DFT results

r2SCAN gives YNbFe2 [P4/mmm] a ρλ along the worst axis of 28.8 ×10⁻¹⁶ Ω m².